Simulation summary

[HSE06 on r²SCAN+rVV10 geometries] layered hexagonal (held flat) GaN with Gd on 33.3% of the cation sites, clamped to the wurtzite phase's (0001) plane at 0% biaxial strain, one quasi-random Ga32Gd16N48 cell (remark: not checked against measurements): ΔE relative to the wurtzite film = 353.1 meV per formula unit
[RPBE//r²SCAN+rVV10] β-ZrF4(100) with one added ZrF4 unit, reaction ZrBr3* + F* → ZrFBr3(g) at the added Zr atom (originally bonded to 6 F), 1.54 nm² cell (remark: not checked against measurements; a state may be metastable): desorption energy (E_des) of the etch product = -0.61 eV
[DFT-PBEsol] zinc blende GaP, v_Ga-mediated Sc_Ga diffusion, path: the lowest for long-range travel, charge -3 (remark: not checked against measurements): migration barrier = 1.88 eV
[DFT-r2SCAN] Au (Fm-3m, No. 225), bound vacancy–boron pair, 5-fold Au-coordinated B, including the cost of creating the vacancy, α-rhombohedral B reference state (remark: not checked against measurements): dissolution energy neglecting zero-point vibrations = 2.15 eV
[DFT-HSE06] near-interfacial oxygen vacancy in the HfO2/GaN(0001) system, GaN(0001)/a-HfO2, Ga face, interface 1, 0.8 Å into a-HfO2, site coordinated by 1 Ga + 2 Hf (remark: one site in one model; one charge is only metastable; includes a wider rearrangement of the stack; not converged with the cell's size; this method missed its lab check; includes rebonding): Franck–Condon (vertical) charge transition level, -1 → 0, above the GaN valence band edge = 3.03 eV, relaxation energy after the vertical transition from charge -1 to 0 = 1.37 eV, configuration-coordinate difference ΔQ between the 0 and -1 charge states = 27.0 amu^½ Å
[harmonic transition-state theory on RPBE//rev-vdW-DF2] decomposition of surface-bound Ni(cyclo-CCHCHCHCH)(CH2CHCH2) to adsorbed Ni(CH2CHCH2) and adsorbed cyclo-CCHCHCHCH on nickel (111) (remark: an adsorbate's ring lies on the surface, and has nearly left its metal; no saddle, and the path may rise further): log10 of the forward rate constant in s⁻¹ at 200 °C = 6.1, log10 of the forward rate constant in s⁻¹ at 300 °C = 7.3, log10 of the forward rate constant in s⁻¹ at 400 °C = 8.2
[rev-vdW-DF2] solid Tl(acac), molecular crystal, space group Iba2, 4 formula units per primitive cell (remark: this method missed its lab check on differences between like compounds; probably too high, as the crystal has no thermal expansion or disorder): entropy change on sublimation at 298 K and 1 bar = 196 J/(mol K)
[r²SCAN+rVV10] layered hexagonal (held flat) ZnS with Ca on 25% of the cation sites, stress-free, one quasi-random Zn36Ca12S48 cell (remark: not checked against measurements): a = 4.139 Å, lattice parameter c = 5.712 Å
[HSE06 ΔSCF on r²SCAN+rVV10 geometries] (OH + H)/Si0.5Ge0.5(100) (Si–OH and Ge–H on each dimer, alternate sides of the row), O atom (in O3Ru; bonded to Ru) of reacted RuO4 (split into O2Ru (on Ge and Si), O (on Si) and O (on Ge and Si)), adsorbed at a surface density of 0.82 × 10¹⁴ per cm² (remark: its lab check passed, but had no case like this; one random arrangement of the alloy; other products may be lower; less sure, as electrons probably drifted into a level that the hole pulls down): E_B(O 1s) (adsorbate-free surface E_vac = 0, calibrated to one experimental line) = 534.72 eV
[optB88-vdW on rev-vdW-DF2 geometries] bare (100)-oriented TiN surface, ordered monolayer of the phosphonic acid C6H6F9O3P (R-PO(OH)2 → RPO3H* + ½ H2, R = 1H,1H,2H,2H-perfluorohexyl) (remark: not checked against measurements; a small difference, which magnifies errors): incremental reaction energy per added molecule (2.80 → 3.20 nm⁻², negative if exothermic) = -5.8 eV, incremental reaction energy per added molecule (3.20 → 3.74 nm⁻², negative if exothermic) = -4.6 eV
[DFT-HSE06] w-AlN, Zr_Al–Ca_Al center, q = +1, S = 1/2, approximately C1 symmetry: spin population summed over all Al atoms = -0.01 electrons, spin population summed over all Ca atoms = 0.05 electrons, spin population summed over all N atoms = 0.96 electrons, spin population summed over all Zr atoms = 0.00 electrons
[r²SCAN+rVV10] amorphous SiO2 surface carrying 4.1 × 10¹⁴ OH/cm², band of the Si-O stretch of OH bonded to Si (the higher in wavenumber of 2 such; 2 modes per cell) at the reacting site after the step O-H* + SiMe3(NMe2) → O-SiMe2(NMe2)* + CH4, cell area 1.5 nm² (remark: one small patch, and a learned potential made the glass; the product may have lower forms): mean bond distance of the stretching bonds = 1.605 Å
[DFT-r2SCAN] GaN (P63mc) with Mn on 2.78% of the Ga sites (1.2×10²¹ cm⁻³), periodic array of neutral dopants, at the undoped r2SCAN lattice, site symmetry 3m, no spin-orbit coupling (remark: not checked against measurements): total magnetization per dopant atom = 4 Bohr magnetons, magnetic moment of the manganese atom = 3.70 Bohr magnetons, spin magnetic moment on the atoms coordinating Mn = -0.05 Bohr magnetons
[rev-vdW-DF2 on r²SCAN+rVV10 geometries] amorphous GeO2, one H2O molecule, at one cell's bottleneck, in a ring of 9 Ge and 9 O atoms, centred 2.26 Å from the nearest atom of the undisturbed glass, closest contact H to O 1.86 Å (remark: not checked against measurements; a learned potential made the glass; a lower path may be missing): overall permeation barrier along the optimal minimum-energy path (MEP) through the glass, referenced to the isolated gas species = 0.04 eV, diffusion barrier (highest point on the lowest-barrier path through the glass, relative to the lowest-energy site) = 0.85 eV
[HSE06 on r²SCAN geometries] a-InGaZnO (In:Ga:Zn = 1:3:2), O atom (bonded to 1 In, 1 Ga and 1 Zn; 2.74 Å from the defect) (the lower in coupling of 2 such) at an O vacancy (charge +2; the missing O was bonded to 2 Ga and 1 Zn; nearest metals Ga at 2.0 Å, Zn at 2.2 Å, Ga at 2.2 Å, Ga at 2.9 Å and Ga at 2.9 Å) (remark: such values missed their lab check; a learned potential made the glass): ¹⁷O C_Q = 5.67 MHz
[harmonic transition-state theory on r²SCAN+rVV10//rev-vdW-DF2] reaction NiCp(NO)* → Ni(NO)* + (Cp)* on Al/Ni-terminated NiAl(110) precovered with 12.8 Al per nm², surface cell area 0.94 nm² (remark: the same calculation in rev-vdW-DF2 missed its lab check on clean surfaces' barriers; the surface itself rearranges; may be too fast, as any rise to the separated fragments isn't counted): log10 of the forward rate constant in s⁻¹ at 200 °C = 12.5, log10 of the forward rate constant in s⁻¹ at 300 °C = 12.5, log10 of the forward rate constant in s⁻¹ at 400 °C = 12.6, log10 of the reaction probability per incident gas molecule at 300 °C = 0.0
[rev-vdW-DF2] bare Ag(111), ordered monolayer of the carboxylic acid C12H24O2 (R-COOH → RCOO* + ½ H2, R = undecyl), 4.63 molecules per nm², 1 per cell (remark: this kind of calculation missed its lab check; such changes were mostly too negative): work function shift ΔΦ on coating = -0.52 eV
[r²SCAN+rVV10 on rescaled rev-vdW-DF2 geometries] interstitial nitrogen just below the silicon-terminated (011) surface of PtSi, cell axes with b < a < c, 1.3 N/nm², most stable site within the top 2.37 Å (remark: the same calculation in rev-vdW-DF2 missed its lab check on pure metals; a whole plane shifted sideways, so it may depend on the slab's size; reference state: metastable, as a structure with a displaced host atom lies lower): energy relative to adsorbed N = -0.27 eV
[r²SCAN on HSE06 geometries] monoclinic HfO2, Nb_Hf–Lu_Hf center, charge +1, spin 1/2, about C1 symmetry, nucleus: O with 1 Nb at 1.89 Å, 1 Hf at 2.21 Å and 1 Lu at 2.21 Å, 2.85 Å from the atom with the most spin: ¹⁷O quadrupole coupling constant = -0.75 MHz, N↑ − N↓ in the atom's Voronoi cell = 0.032 electrons
[transition-state theory with Eckart tunneling on CCSD(T)//ωB97X-D3(BJ)] vapor-phase conversion of PtCl2(CO) into PtH(SiCl3)Cl2(CO) via SiHCl3 oxidative addition (remark: the same calculation in ωB97M-V missed its lab check on rates; overstated, as the saddle lies below the reactants; may be far slower at low pressure; another path may be far faster; its basis overbinds saddles with such heavy atoms, so the barrier is probably too low): log₁₀[k_∞(100 °C)/(cm³ molec⁻¹ s⁻¹)] = -11.3, log₁₀[k_∞(200 °C)/(cm³ molec⁻¹ s⁻¹)] = -12.3, log₁₀[k_∞(300 °C)/(cm³ molec⁻¹ s⁻¹)] = -12.8, log₁₀[k_∞(400 °C)/(cm³ molec⁻¹ s⁻¹)] = -13.2
[rev-vdW-DF2] C2 adsorbed on the mixed aluminum/cobalt-terminated (110) face of CoAl already covered with 3.3 iodine atoms per square nanometer, surface cell area 0.91 nm² (remark: this method missed its lab check on clean surfaces): E_f (vs. CH4(g), H2(g)) = 3.33 eV
[DFT-r2SCAN] CoSi2 (Fm-3m, No. 225), fluorite-type structure, at 2 GPa hydrostatic tension, shear on (001) along [110] with other stresses relaxed, stress and strain relative to the dilated state (remark: the structure may change to another form before the highest stress; past the first instability in r2SCAN): τ_true(γ = 14.9%) = 10.3 GPa, τ_true(γ = 15.8%) = 10.4 GPa, τ_true(γ = 17.5%) = 12.2 GPa, τ_true(γ = 21%) = 16.2 GPa, τ_true(γ = 24.5%) = 19.9 GPa, τ_true(γ = 28%) = 23.2 GPa
[LAK on r²SCAN geometries] amorphous InGaZnO4 quenched at 3 K/ps, H atom (neighbours Zn at 1.57 Å (which has 3 O), Zn at 1.80 Å (3 O); nearest O at 2.19 and 2.84 Å) at an O vacancy holding one H (charge 0; as H on metal; the missing O was bonded to 2 In and 1 Zn; nearest metals In at 1.9 Å, In at 2.1 Å, Zn at 2.1 Å, Ga at 3.3 Å and Zn at 3.4 Å) (remark: not checked against measurements; a learned potential made the glass; it may ionize in a larger cell; this form is never the stable one in HSE06): ¹H a_iso = 76.9 MHz, principal hyperfine parameter A_ii of ¹H (smallest in magnitude) = 72.4 MHz, ¹H hyperfine coupling tensor principal component (intermediate in magnitude) = 73.1 MHz, ¹H hyperfine interaction along the principal axis of strongest coupling = 85.3 MHz
[DFT-r2SCAN] amorphous Ga-Zn mixed oxide with a molar Ga-to-Zn ratio of 2:1, O atom (bonded to 2 Ga and 1 Zn; 3.01 Å from the defect) (the higher in coupling of 2 such) at an O vacancy holding one H (charge +1; as H on metal; the missing O was bonded to 2 Ga and 1 Zn; nearest metals Ga at 1.7 Å, Zn at 3.0 Å, Ga at 3.0 Å, Ga at 3.2 Å and Ga at 3.5 Å) (remark: such values missed their lab check; a learned potential made the glass; includes a lasting rearrangement of the glass): ¹⁷O C_Q = 5.22 MHz, asymmetry parameter of the nuclear quadrupole interaction = 0.81
[PBEsol on rescaled r²SCAN geometries] an extra C atom in amorphous Ti35Al15N50, mean over cells, without zero-point energy (remark: not checked against measurements; a most stable site has a host atom moved to another place, and a lower one may have been missed; a site's energy may be too low, if the glass itself settled; the glass itself settled at a site, which makes this unsure; a learned potential made the glass): solution energy per solute atom at the energetically preferred site, with respect to diamond = -0.38 eV
[LDA on PBEsol geometries] amorphous Ru30Ta45N25 (a-Ru30Ta45N25), from a melt-quench simulation (remark: a learned potential made the glass): density of states at the Fermi level = 0.57 states/(eV atom)
[DFT-r2SCAN] amorphous In-Ga mixed oxide with a molar In-to-Ga ratio of 2:1, O atom (bonded to 1 In and 2 Ga at 1.88 to 2.14 Å), undefected host, quenched structure no. 7 (remark: such values missed their lab check; a learned potential made the glass): ¹⁷O C_Q = 5.68 MHz, asymmetry parameter of the nuclear quadrupole interaction = 0.62
[rev-vdW-DF2] elementary step Al(CH3)2Cl2* → Al(CH3)Cl2* + CH3* on the Al-terminated D0₂₃-ZrAl3(110) slab (remark: this method missed its lab check; the saddle is mainly another motion than the bond's breaking; further bonds break past the saddle): barrier height from the adsorbed reactant to the transition state = 0.47 eV
[rev-vdW-DF2] Me-amd adsorbed on Ru(10-15) precovered with 23.6 B per nm², 1.35 nm² cell, Me-amd: N,N'-dimethylacetamidinate (remark: the surface itself rearranges; the layer rearranges into a higher form than its reference, and a lower one may exist; the search may have missed a lower arrangement of the layer): shortest interfacial N–B bond, adsorbate N to surface B = 1.51 Å, maximum C-N bond length within the adsorbate = 1.46 Å, C–C bond length in the adsorbate = 1.49 Å
[DFT-r2SCAN] amorphous Ga-Zn mixed oxide with a molar Ga-to-Zn ratio of 5:1, O atom (bonded to 3 Ga; 2.84 Å from the defect) at an O vacancy (charge +2; the missing O was bonded to 3 Ga and 1 Zn; nearest metals Zn at 2.3 Å, Ga at 2.4 Å, Ga at 2.5 Å, Ga at 2.6 Å and Ga at 3.2 Å) (remark: such values missed their lab check; a learned potential made the glass; includes a lasting rearrangement of the glass): ¹⁷O C_Q = 5.42 MHz, asymmetry parameter of the nuclear quadrupole interaction = 0.45
[DFT-PBEsol] Rh (Fm-3m, No. 225), solute element Al at the (111)-oriented free surface, unreconstructed stepped (332) surface, 12.3 Å wide terraces, close-packed B steps with triangular microfacets, decorated with one Al adatom every 8.0 Å along the edge (remark: converged only to about 0.04 eV): change in work function (Φ − Φ_clean) = -0.02 eV
[harmonic transition-state theory on RPBE//rev-vdW-DF2] the reaction SiH3CH3* → CH3* + SiH3* on Si-terminated C54-TiSi2(111) precovered with 4.4 CH3CH(CH3)O per nm², 1.36 nm² cell (remark: the surface itself rearranges; the layer rearranges into a lower form than its reference; an adsorbed state may be short-lived; the layer has a lower arrangement that the search missed; counts from the reactant's rearranged layer; the top may be too high, as its layer is in a higher form than the reactant's; the search may have missed a lower arrangement of the layer; the reactant is unbound in this method, so this means little): log10 of the forward rate constant in s⁻¹ at 200 °C = -17.1, log10 of the forward rate constant in s⁻¹ at 300 °C = -12.6, log10 of the forward rate constant in s⁻¹ at 400 °C = -9.4